DFT results

According to PBEsol+D3(BJ), H substituting for O in alpha-SnO (P4/nmm) (under -0.75% of biaxial strain in the (001) plane, 12.5% H) has a DOS near EF (about ±0.4 eV) of 0.170 states/eV per atom.
According to PET-OMat-S (machine-learned potential), the (10-10) face of intermetallic Al₂Cu (P-3m1, #164) (7.5 Å thick film) has a specific surface energy of 0.99 J m-2.
At the TPSS level, Ta8B3C (P422) (remark: doubtful: it includes the strain energy of another functional's geometry) shows a formation energy per atom of -0.48 eV/atom.
According to PET-OMat-S (machine-learned potential), Sn substituting for Ga in AlGa2As3 (Imm2) (1 in 10) has a ΔE_sub of 0.87 eV.
At the DFT (PBEsol) level, ordered Ta₀.₅Nb₀.₅Te₂.₅Se₁.₅ (P1, #1) shows an average nearest-neighbor distance around Se (CN = 5) of 2.875 angstrom.
At the LAK level, the (001) surface of monoclinic ZrO2 (P21/c) (10.4 Å film) shows an ionisation energy of 7.42 eV.
According to DFT (PBE), HfSnSiGeO₈ (Cm, #8) has a cell volume per atom of 12.0 Å^3/atom.
At the DFT (PBE) level, the (010) surface of TaNbAl6 (C2/m) (9.6 Å film) shows a specific surface energy of 1.98 J m-2.
At the DFT-LDA level, intermetallic CoNiAl₂ (P4/mmm, #123) shows a DOS near EF (about ±0.4 eV) of 0.575 states/eV per atom and a maximum spin magnetic moment on a single atom of 0.000 Bohr magnetons.
At the mBJ level, a neutral antimony vacancy defect in GeBiSbTe₄ (R3m, #160) (28-atom simulation cell) shows a theoretical widest gap in the density of states around EF of 0.346 eV and a theoretical energy gap between occupied and unoccupied states of 0.000 eV. In the lab, undoped GeBiSbTe4 (trigonal, R-3m) shows a band gap of 0.2 eV.
According to DFT (PBEsol), ordered Ge₀.₄Si₀.₆ (Cm, #8) has a lattice parameter a of 6.778 angstrom, a lattice constant b of 3.912 angstrom and a cell parameter along the c axis of 16.12 angstrom.
At the DFT (PBE) level, NaGeNO (Pca2₁, #29) shows a hole eff. mass (directional harmonic avg.) of 2.902 m₀.
According to PET-OMAD-S (machine-learned potential), In3PSb2 (P3m1) has a bulk modulus K of 46 GPa.
According to DFT (PBEsol), Zn₃STe₂ (P3m1, #156) has a formation energy per atom of -0.48 eV/atom.
At the DFT (PBE) level, neutral copper in an interstitial position in trigonal Mg₃Sb₂ (30-site supercell, μ_Sb at the Sb-rich limit) shows a formation energy of 0.77 eV.
At the r2SCAN+rVV10 level, 2H-PbI₂ (P-3m1, #164) shows a theoretical minimum direct band gap of 2.602 eV. Measurements on it find a band gap of 2.3 eV.
At the r2SCAN meta-GGA level, the yttrium scandium indium nitride YSc₇In₄N₁₂ (I4mm, #107) shows a cell volume per atom of 12.1 Å^3/atom.
At the HSE06 hybrid DFT level, the (11-20) face of silver copper chloride AgCuCl₂ (P3m1, #156) (7.9 Å thick film) shows an EA of 3.70 eV.
At the DFT (PBEsol) level, the yttrium indium gallium nitride Y₂In₂GaN₅ (C2/m, #12) shows a cell volume per atom of 12.6 Å^3/atom.
At the rVV10 level, ordered GeS₀.₅Se₀.₅ (Pmc2₁, #26) shows a cell volume per atom of 23.6 Å^3/atom.
At the DFT (PBE) level, the (001) surface of orthorhombic NiGe (Pnma) (8.8 Å film) shows a specific surface energy of 1.37 J m-2.
At the r2SCAN meta-GGA level, the (001) face of alpha-cristobalite SiO₂ (12.0 Å thick film) (remark: doubtful: it includes the strain energy of another functional's geometry) shows a specific surface energy of 2.26 J m-2. Experimentally, SiO2 (amorphous) has a mean surface energy of 0.26 J/m² (siloxane (Si-O-Si) surface).
At the SevenNet-0 (machine-learned potential) level, CoZnOS (P3m1, #156) shows a cell volume per atom of 15.3 Å^3/atom.
According to SevenNet-0 (machine-learned potential), ordered Cd₀.₇₅Zn₀.₂₅Te₀.₂₅Se₀.₇₅ (R3m, #160) has a bulk modulus K of 44 GPa.